Simulation summary

| Compound | Space group | Functional | Lowest ω_opt(Γ) (< 0 if imaginary) [cm^-1] |
|---|---|---|---|
| Ti4In | Immm | PET-MAD-S 1.6 (machine-learned potential) | 105.4 |
| RbMgIrCl6 | P312 | SevenNet-l3i5 (machine-learned potential) | 55.39 |